DFT results

[AM05] NiPt(11-20) surface (P-6m2), 8.0-Å-thick slab: electronic DOS in a window of about ±0.2 eV centered on the Fermi energy = 1.659 states/eV per atom, spin polarization near the Fermi level = -59.69 %, highest spin moment of any atom = 0.861 μ_B
[r²SCAN] ordered Zr₀.₅Ti₀.₅Si, thin (100)-oriented layer, around 8 Å in thickness, indices relative to the ordered structure's axes, outermost Ti exchanged for Ta: electronic DOS in a window of about ±0.2 eV centered on the Fermi energy = 0.550 states/eV per atom